reaction 2 Ni(PF3)4(g) + 27 [Al(CH3)2Cl]2(g) + 57/2 H2(g) → Ni2Al3(s) + 24 Al(CH3)2F(g) + 27 Al(CH3)Cl2(g) + 33 CH4(g) + 8 PH3(g)
functional: RPBE//rev-vdW-DF2
remark: this method missed its lab check, putting depositions too far uphill
ΔE_elec of reaction: -17.70 eV
ΔG at 200 °C with each gas at 1 bar: -45.49 eV
ΔG at 300 °C with each gas at 1 bar: -51.39 eV
ΔG at 400 °C with each gas at 1 bar: -57.10 eV

a 4-atom Fe cluster on bare GaN(10-10), lowest form found, unreacted with the surface
functional: HSE06+D3(BJ)//r2SCAN+rVV10
remark: the same calculation in r2SCAN+rVV10 missed its lab check; the intact adatom is only metastable; rests on an intact structure that is metastable against reacting with the surface; the flat form isn't level
island binding energy per atom with respect to well-separated adatoms (> 0 if bound): 0.26 eV

a single Ni adatom on Cu(111) under 3% of biaxial tension
functional: transition-state theory on r2SCAN+rVV10
remark: not checked against measurements; only a scale, as the barrier is under 3 kT
single-path hopping rate in the most favourable direction at 25 °C: 2.2e+11 s⁻¹
single-path hopping rate in the most favourable direction at 100 °C: 3.5e+11 s⁻¹
single-path hopping rate in the most favourable direction at 250 °C: 5.9e+11 s⁻¹
single-path hopping rate in the most favourable direction at 400 °C: 7.9e+11 s⁻¹

diamond (carbon), Ti_{C} defect, charge +1, spin 1/2, about C1 symmetry, nucleus: Ti with 12 C at 1.81 to 2.61 Å, part of the defect and with the most spin
functional: HSE06
atomic spin population (Voronoi partitioning): 0.200 electrons
site-projected net spin of s character (PAW sphere): 0.002 electrons
atomic p spin population ρp (PAW sphere): 0.027 electrons
Nd↑ − Nd↓ in the atom's PAW sphere: 0.230 electrons